Calculated properties

Compound & System & Functional & Remark & Quadrupole coupling C_Q of ¹⁷O [MHz] \\
\hline
amorphous InGaZnO$_4$ generated with a cooling rate of 270 K/ps & O atom (bonded to 2 In and 2 Zn; 3.63 Å from the defect) at an O vacancy (charge +2; the missing O was bonded to 1 In and 3 Zn; nearest metals Zn at 1.9 Å, Zn at 2.1 Å, In at 2.6 Å, Zn at 2.9 Å and Ga at 3.3 Å) & HSE06 on r2SCAN geometries & such values missed their lab check; a learned potential made the glass; includes a lasting rearrangement of the glass & 5.01 \\